Relaxed structures from a DFT study of these cases, among others:
- the reaction 1/2 Br2(g) → Br(surface) on initially bare Nb(110), after adsorbing 1.1 Br per nm²
- the reaction Br(g) → Br(surface) on initially bare Nb(110), after adsorbing 1.1 Br per nm²
- the reaction HBr(g) → Br(surface) + 1/2 H2(g) on initially bare Nb(110), after adsorbing 1.1 Br per nm²
- the removal of one surface atom as Nb(g) on initially bare Nb(110), after adsorbing 1.1 Br per nm²
- the removal of one surface atom as Nb(g) on bare Nb(110)
- the reaction 1/2 Br2(g) → Br(surface) on initially bare Nb(110), after adsorbing 3.3 Br per nm²
- the reaction Br(g) → Br(surface) on initially bare Nb(110), after adsorbing 3.3 Br per nm²
- the reaction HBr(g) → Br(surface) + 1/2 H2(g) on initially bare Nb(110), after adsorbing 3.3 Br per nm²

They can include metastable forms and reference structures, such as a clean host or a free molecule. Learned potentials proposed many of the starting structures, and made any amorphous part.

The starting surface (Nb60), relaxed in r2SCAN+rVV10 with the first 24 atoms held:
60
Lattice="10.925 0 0 -3.9727 8.4274 0 0 0 29" pbc="T T F"
Nb 1.49 0.702 2
Nb 6.952 0.702 2
Nb -0.993 2.107 2
Nb 4.469 2.107 2
Nb 1.986 3.511 2
Nb 7.449 3.511 2
Nb -0.497 4.916 2
Nb 4.966 4.916 2
Nb -2.98 6.321 2
Nb 2.483 6.321 2
Nb 0 7.725 2
Nb 5.463 7.725 2
Nb 0 0 4.329
Nb 5.463 0 4.329
Nb 2.979 1.405 4.329
Nb 8.442 1.405 4.329
Nb 0.497 2.809 4.329
Nb 5.959 2.809 4.329
Nb -1.986 4.214 4.329
Nb 3.476 4.214 4.329
Nb 0.993 5.618 4.329
Nb 6.456 5.618 4.329
Nb -1.49 7.023 4.329
Nb 3.973 7.023 4.329
Nb 1.488 0.707 6.647
Nb 6.954 0.7 6.647
Nb -0.993 2.108 6.648
Nb 4.47 2.107 6.647
Nb 1.985 3.515 6.647
Nb 7.45 3.509 6.647
Nb -0.498 4.92 6.648
Nb 4.967 4.913 6.648
Nb -2.98 6.321 6.647
Nb 2.483 6.321 6.647
Nb -0.002 7.728 6.647
Nb 5.464 7.722 6.647
Nb 0 0.001 8.983
Nb 5.463 0 8.983
Nb 2.977 1.413 8.983
Nb 8.446 1.398 8.985
Nb 0.494 2.817 8.985
Nb 5.963 2.802 8.983
Nb -1.987 4.215 8.984
Nb 3.476 4.213 8.984
Nb 0.99 5.627 8.984
Nb 6.46 5.611 8.984
Nb -1.494 7.031 8.984
Nb 3.976 7.015 8.984
Nb 1.483 0.718 11.217
Nb 6.959 0.688 11.219
Nb -0.993 2.108 11.219
Nb 4.469 2.108 11.218
Nb 1.98 3.526 11.219
Nb 7.456 3.5 11.218
Nb -0.504 4.933 11.217
Nb 4.974 4.901 11.219
Nb -2.979 6.322 11.22
Nb 2.483 6.322 11.217
Nb -0.005 7.741 11.219
Nb 5.47 7.713 11.218

The surface at one coverage (BrNb60), relaxed in r2SCAN+rVV10 with the first 24 atoms held:
61
Lattice="10.925 0 0 -3.9727 8.4274 0 0 0 29" pbc="T T F"
Nb 1.49 0.702 2
Nb 6.952 0.702 2
Nb -0.993 2.107 2
Nb 4.469 2.107 2
Nb 1.986 3.511 2
Nb 7.449 3.511 2
Nb -0.497 4.916 2
Nb 4.966 4.916 2
Nb -2.98 6.321 2
Nb 2.483 6.321 2
Nb 0 7.725 2
Nb 5.463 7.725 2
Nb 0 0 4.329
Nb 5.463 0 4.329
Nb 2.979 1.405 4.329
Nb 8.442 1.405 4.329
Nb 0.497 2.809 4.329
Nb 5.959 2.809 4.329
Nb -1.986 4.214 4.329
Nb 3.476 4.214 4.329
Nb 0.993 5.618 4.329
Nb 6.456 5.618 4.329
Nb -1.49 7.023 4.329
Nb 3.973 7.023 4.329
Nb 1.494 0.706 6.649
Nb 6.941 0.696 6.646
Nb -0.982 2.113 6.646
Nb 4.465 2.103 6.649
Nb 7.447 3.509 6.637
Nb 4.954 4.911 6.647
Nb -2.967 6.325 6.647
Nb 5.464 7.726 6.637
Nb 1.984 3.52 6.663
Nb -0.487 4.92 6.653
Nb 2.474 6.316 6.653
Nb 0.002 7.717 6.664
Nb 8.911 4.2 8.933
Nb 4 7.035 8.934
Nb 0.011 0.004 8.976
Nb 2.979 1.405 9.006
Nb 8.442 1.404 8.953
Nb 0.506 2.814 9.001
Nb 5.948 2.803 8.976
Nb 3.465 4.211 9
Nb 0.993 5.618 9.04
Nb 6.456 5.617 8.953
Nb -1.481 7.026 9.001
Nb 1.479 8.423 9.002
Nb 1.503 0.706 11.237
Nb 6.955 0.694 11.195
Nb -0.996 2.115 11.195
Nb 4.454 2.103 11.237
Nb 7.443 3.505 11.206
Nb 4.964 4.923 11.194
Nb 7.944 6.313 11.195
Nb 5.469 7.725 11.207
Nb 1.999 3.484 11.27
Nb -0.614 4.857 11.259
Nb 2.6 6.378 11.259
Nb -0.015 7.754 11.271
Br 0.992 5.62 13.242

The surface at one coverage (Br3Nb60), relaxed in r2SCAN+rVV10 with the first 24 atoms held:
63
Lattice="10.925 0 0 -3.9727 8.4274 0 0 0 29" pbc="T T F"
Nb 1.49 0.702 2
Nb 6.952 0.702 2
Nb -0.993 2.107 2
Nb 4.469 2.107 2
Nb 1.986 3.511 2
Nb 7.449 3.511 2
Nb -0.497 4.916 2
Nb 4.966 4.916 2
Nb -2.98 6.321 2
Nb 2.483 6.321 2
Nb 0 7.725 2
Nb 5.463 7.725 2
Nb 0 0 4.329
Nb 5.463 0 4.329
Nb 2.979 1.405 4.329
Nb 8.442 1.405 4.329
Nb 0.497 2.809 4.329
Nb 5.959 2.809 4.329
Nb -1.986 4.214 4.329
Nb 3.476 4.214 4.329
Nb 0.993 5.618 4.329
Nb 6.456 5.618 4.329
Nb -1.49 7.023 4.329
Nb 3.973 7.023 4.329
Nb 1.501 0.705 6.645
Nb 4.46 2.1 6.644
Nb 7.457 3.518 6.643
Nb -0.507 4.911 6.643
Nb 2.493 6.324 6.643
Nb 5.452 7.724 6.644
Nb 6.95 0.701 6.662
Nb -0.996 2.111 6.66
Nb 1.988 3.506 6.661
Nb 4.966 4.922 6.66
Nb -2.98 6.321 6.662
Nb 0.001 7.724 6.659
Nb -0.003 0.008 8.915
Nb 5.955 2.816 8.914
Nb 0.999 5.606 8.91
Nb 2.987 1.389 9.027
Nb 8.437 1.419 8.99
Nb 0.498 2.804 8.991
Nb 3.479 4.209 8.991
Nb 8.932 4.224 9.025
Nb 6.447 5.631 8.99
Nb -1.488 7.018 8.989
Nb 3.969 7.033 9.024
Nb 1.492 8.422 8.988
Nb 6.921 0.769 11.234
Nb 9.945 2.067 11.207
Nb 1.97 3.548 11.213
Nb 4.986 4.879 11.207
Nb -3.012 6.388 11.234
Nb 0.035 7.65 11.221
Nb 1.397 0.653 11.282
Nb 4.565 2.147 11.281
Nb 7.34 3.487 11.28
Nb -0.394 4.944 11.276
Nb 2.395 6.258 11.275
Nb 5.549 7.793 11.28
Br 3.147 1.048 13.275
Br -2.123 4.519 13.273
Br 3.822 7.322 13.274

The surface at one coverage (Br4Nb60), relaxed in r2SCAN+rVV10 with the first 24 atoms held:
64
Lattice="10.925 0 0 -3.9727 8.4274 0 0 0 29" pbc="T T F"
Nb 1.49 0.702 2
Nb 6.952 0.702 2
Nb -0.993 2.107 2
Nb 4.469 2.107 2
Nb 1.986 3.511 2
Nb 7.449 3.511 2
Nb -0.497 4.916 2
Nb 4.966 4.916 2
Nb -2.98 6.321 2
Nb 2.483 6.321 2
Nb 0 7.725 2
Nb 5.463 7.725 2
Nb 0 0 4.329
Nb 5.463 0 4.329
Nb 2.979 1.405 4.329
Nb 8.442 1.405 4.329
Nb 0.497 2.809 4.329
Nb 5.959 2.809 4.329
Nb -1.986 4.214 4.329
Nb 3.476 4.214 4.329
Nb 0.993 5.618 4.329
Nb 6.456 5.618 4.329
Nb -1.49 7.023 4.329
Nb 3.973 7.023 4.329
Nb 4.466 2.109 6.635
Nb 7.453 3.509 6.635
Nb 1.472 0.705 6.65
Nb 6.946 0.699 6.657
Nb 9.933 2.102 6.662
Nb 1.984 3.519 6.662
Nb -0.48 4.915 6.651
Nb 4.973 4.917 6.655
Nb -2.97 6.317 6.666
Nb 2.463 6.322 6.654
Nb -0.009 7.73 6.662
Nb 5.483 7.726 6.654
Nb 2.937 1.421 8.927
Nb 8.419 1.372 8.937
Nb -1.948 4.204 8.931
Nb 3.503 4.246 8.942
Nb 3.976 7.021 8.926
Nb 5.452 0.013 8.988
Nb 0.494 2.816 9.026
Nb 5.961 2.804 8.99
Nb 6.468 5.601 8.987
Nb -1.491 7.028 8.98
Nb 0.985 5.639 9.053
Nb -3.965 8.414 9.054
Nb 6.983 0.668 11.236
Nb 4.348 2.095 11.243
Nb 9.806 2.089 11.214
Nb 2.107 3.54 11.222
Nb 7.568 3.52 11.249
Nb 4.955 4.939 11.211
Nb -2.901 6.229 11.219
Nb -0.09 7.827 11.204
Nb 2.569 6.371 11.295
Nb 5.387 7.67 11.301
Nb 1.52 0.73 11.356
Nb -0.536 4.911 11.358
Br 6.04 2.594 13.242
Br 0.484 2.828 13.239
Br 0.776 6.394 13.32
Br 7.181 7.694 13.327

The surface at one coverage (Br6Nb60), relaxed in r2SCAN+rVV10 with the first 24 atoms held:
66
Lattice="10.925 0 0 -3.9727 8.4274 0 0 0 29" pbc="T T F"
Nb 1.49 0.702 2
Nb 6.952 0.702 2
Nb -0.993 2.107 2
Nb 4.469 2.107 2
Nb 1.986 3.511 2
Nb 7.449 3.511 2
Nb -0.497 4.916 2
Nb 4.966 4.916 2
Nb -2.98 6.321 2
Nb 2.483 6.321 2
Nb 0 7.725 2
Nb 5.463 7.725 2
Nb 0 0 4.329
Nb 5.463 0 4.329
Nb 2.979 1.405 4.329
Nb 8.442 1.405 4.329
Nb 0.497 2.809 4.329
Nb 5.959 2.809 4.329
Nb -1.986 4.214 4.329
Nb 3.476 4.214 4.329
Nb 0.993 5.618 4.329
Nb 6.456 5.618 4.329
Nb -1.49 7.023 4.329
Nb 3.973 7.023 4.329
Nb 1.501 0.677 6.647
Nb 4.46 2.119 6.639
Nb 7.447 3.528 6.64
Nb -0.485 4.89 6.647
Nb 2.473 6.332 6.639
Nb 5.46 7.742 6.64
Nb 6.938 0.732 6.653
Nb -0.98 2.091 6.682
Nb 1.991 3.491 6.679
Nb 4.952 4.946 6.653
Nb -2.966 6.305 6.682
Nb 0.005 7.705 6.679
Nb 5.918 2.9 8.944
Nb 3.932 7.114 8.944
Nb 5.446 0.031 8.96
Nb 2.995 1.36 8.976
Nb 8.431 1.439 8.961
Nb 0.527 2.747 8.994
Nb -1.961 4.177 8.98
Nb 3.46 4.244 8.96
Nb 1.008 5.574 8.976
Nb 6.444 5.653 8.961
Nb -1.459 6.961 8.994
Nb -3.947 8.391 8.98
Nb 6.881 0.858 11.138
Nb 4.895 5.072 11.138
Nb -0.94 2.028 11.215
Nb 2.018 3.418 11.21
Nb -2.926 6.242 11.215
Nb 0.032 7.631 11.21
Nb 1.531 0.624 11.396
Nb 4.445 2.173 11.363
Nb 7.415 3.576 11.367
Nb -0.456 4.838 11.396
Nb 2.459 6.387 11.363
Nb 5.429 7.789 11.366
Br 3.436 0.718 13.388
Br 9.18 3.436 13.392
Br 5.539 3.699 13.353
Br 1.45 4.932 13.388
Br 7.193 7.651 13.392
Br 3.553 7.913 13.353

The surface at one coverage (Br9Nb60), relaxed in r2SCAN+rVV10 with the first 24 atoms held:
69
Lattice="10.925 0 0 -3.9727 8.4274 0 0 0 29" pbc="T T F"
Nb 1.49 0.702 2
Nb 6.952 0.702 2
Nb -0.993 2.107 2
Nb 4.469 2.107 2
Nb 1.986 3.511 2
Nb 7.449 3.511 2
Nb -0.497 4.916 2
Nb 4.966 4.916 2
Nb -2.98 6.321 2
Nb 2.483 6.321 2
Nb 0 7.725 2
Nb 5.463 7.725 2
Nb 0 0 4.329
Nb 5.463 0 4.329
Nb 2.979 1.405 4.329
Nb 8.442 1.405 4.329
Nb 0.497 2.809 4.329
Nb 5.959 2.809 4.329
Nb -1.986 4.214 4.329
Nb 3.476 4.214 4.329
Nb 0.993 5.618 4.329
Nb 6.456 5.618 4.329
Nb -1.49 7.023 4.329
Nb 3.973 7.023 4.329
Nb 4.474 2.087 6.637
Nb 1.979 3.508 6.645
Nb 4.974 4.921 6.64
Nb 2.47 6.339 6.638
Nb 1.483 0.707 6.66
Nb 6.956 0.703 6.685
Nb 9.925 2.101 6.711
Nb 7.461 3.494 6.658
Nb -0.497 4.908 6.658
Nb -2.974 6.324 6.674
Nb -0.009 7.724 6.7
Nb 5.457 7.745 6.658
Nb 3.481 4.217 8.839
Nb 6.497 5.638 8.929
Nb 10.912 0.015 9.013
Nb 2.969 1.393 8.968
Nb 8.421 1.396 9.035
Nb 0.438 2.781 8.977
Nb 5.967 2.781 8.96
Nb 8.942 4.194 9.012
Nb 0.977 5.618 8.968
Nb -1.469 7.033 8.963
Nb 3.956 7.049 8.961
Nb 1.482 8.425 8.997
Nb 2.035 3.536 11.013
Nb 4.962 4.914 11.015
Nb -2.894 6.359 11.144
Nb 6.923 0.69 11.299
Nb -0.056 7.7 11.311
Nb 1.453 0.704 11.436
Nb 4.439 2.098 11.388
Nb 7.415 3.513 11.41
Nb -0.518 4.887 11.436
Nb 2.453 6.304 11.387
Nb 5.441 7.697 11.41
Nb 9.848 2.068 11.481
Br 3.592 4.269 13.145
Br 6.478 5.629 13.116
Br 0.866 2.982 13.17
Br 3.213 0.739 13.43
Br 6.185 2.168 13.406
Br 0.627 6.222 13.429
Br 3.62 7.605 13.405
Br 10.582 0.3 13.564
Br 8.953 3.76 13.564

The surface at one coverage (Br12Nb60, net moment 1.4 μB), relaxed in r2SCAN+rVV10 with the first 24 atoms held:
72
Lattice="10.925 0 0 -3.9727 8.4274 0 0 0 29" pbc="T T F"
Nb 1.49 0.702 2
Nb 6.952 0.702 2
Nb -0.993 2.107 2
Nb 4.469 2.107 2
Nb 1.986 3.511 2
Nb 7.449 3.511 2
Nb -0.497 4.916 2
Nb 4.966 4.916 2
Nb -2.98 6.321 2
Nb 2.483 6.321 2
Nb 0 7.725 2
Nb 5.463 7.725 2
Nb 0 0 4.329
Nb 5.463 0 4.329
Nb 2.979 1.405 4.329
Nb 8.442 1.405 4.329
Nb 0.497 2.809 4.329
Nb 5.959 2.809 4.329
Nb -1.986 4.214 4.329
Nb 3.476 4.214 4.329
Nb 0.993 5.618 4.329
Nb 6.456 5.618 4.329
Nb -1.49 7.023 4.329
Nb 3.973 7.023 4.329
Nb 6.952 0.685 6.63
Nb -0.982 2.123 6.648
Nb 4.426 2.081 6.636
Nb 7.433 3.507 6.644
Nb 4.953 4.926 6.629
Nb -2.96 6.325 6.646
Nb 5.503 7.745 6.605
Nb 1.496 0.7 6.723
Nb 1.965 3.524 6.683
Nb -0.495 4.923 6.657
Nb 2.489 6.324 6.702
Nb 0.002 7.699 6.692
Nb 8.44 1.423 8.916
Nb 5.876 2.77 8.887
Nb 3.462 4.165 8.947
Nb 6.468 5.614 8.915
Nb 4.027 7.052 8.896
Nb 5.412 0.014 8.976
Nb 2.936 1.379 9.006
Nb 0.458 2.823 9.025
Nb 8.908 4.205 8.957
Nb -1.499 6.988 9.044
Nb 6.949 8.426 8.997
Nb 0.997 5.619 9.076
Br 2.816 6.51 11.105
Nb 7.327 3.463 11.161
Nb 5.499 7.752 11.228
Nb 6.887 0.853 11.26
Nb 4.38 2.084 11.269
Nb 5.026 4.79 11.251
Nb -0.583 4.872 11.271
Nb 1.433 0.685 11.386
Nb 9.864 2.101 11.415
Nb 1.903 3.441 11.358
Nb 7.903 6.282 11.435
Nb -0.12 7.691 11.418
Br 3.716 3.723 13.323
Br 8.668 4.124 13.309
Br 5.223 0.649 13.391
Br 8.562 0.711 13.359
Br 0.692 2.243 13.444
Br 0.825 5.682 13.428
Br 5.967 6.158 13.351
Br -1.936 7.629 13.551
Nb 0.102 7.362 15.456
Br 2.388 7.066 16.326
Br 3.26 1.062 16.393
Br -1.168 5.692 16.72

The surface at one coverage (Br12Nb60, net moment 1.8 μB), relaxed in r2SCAN+rVV10 with the first 24 atoms held:
72
Lattice="10.925 0 0 -3.9727 8.4274 0 0 0 29" pbc="T T F"
Nb 1.49 0.702 2
Nb 6.952 0.702 2
Nb -0.993 2.107 2
Nb 4.469 2.107 2
Nb 1.986 3.511 2
Nb 7.449 3.511 2
Nb -0.497 4.916 2
Nb 4.966 4.916 2
Nb -2.98 6.321 2
Nb 2.483 6.321 2
Nb 0 7.725 2
Nb 5.463 7.725 2
Nb 0 0 4.329
Nb 5.463 0 4.329
Nb 2.979 1.405 4.329
Nb 8.442 1.405 4.329
Nb 0.497 2.809 4.329
Nb 5.959 2.809 4.329
Nb -1.986 4.214 4.329
Nb 3.476 4.214 4.329
Nb 0.993 5.618 4.329
Nb 6.456 5.618 4.329
Nb -1.49 7.023 4.329
Nb 3.973 7.023 4.329
Nb 6.951 0.686 6.632
Nb -0.982 2.123 6.645
Nb 4.426 2.083 6.641
Nb 7.434 3.505 6.646
Nb 4.953 4.924 6.631
Nb -2.96 6.322 6.644
Nb 5.503 7.745 6.604
Nb 1.494 0.703 6.72
Nb 1.966 3.526 6.686
Nb -0.494 4.919 6.658
Nb 2.488 6.322 6.704
Nb 0.001 7.7 6.689
Nb 8.439 1.419 8.916
Nb 5.876 2.769 8.892
Nb 6.464 5.608 8.915
Nb 4.027 7.048 8.895
Nb 5.412 0.015 8.969
Nb 2.933 1.381 8.999
Nb 0.459 2.825 9.031
Nb 3.456 4.162 8.964
Nb 8.908 4.201 8.958
Nb -1.501 6.987 9.034
Nb 6.943 8.424 8.984
Nb 0.991 5.616 9.075
Br 2.817 6.487 11.095
Nb 7.324 3.454 11.167
Nb 5.491 7.741 11.226
Nb 6.885 0.843 11.273
Nb 4.386 2.07 11.279
Nb 5.029 4.777 11.266
Nb -0.6 4.867 11.264
Nb 1.425 0.677 11.367
Nb 9.866 2.092 11.422
Nb 1.89 3.442 11.404
Nb 7.892 6.281 11.42
Nb -0.117 7.696 11.418
Br 3.751 3.678 13.343
Br 8.69 4.1 13.319
Br 5.983 6.156 13.35
Br 5.223 0.576 13.355
Br 8.56 0.699 13.359
Br 0.702 2.176 13.448
Br 0.889 5.602 13.418
Br -1.871 7.593 13.447
Nb 0.899 5.88 15.995
Br 3.302 6.407 16.117
Br 0.184 3.672 16.79
Br -0.491 7.726 16.806
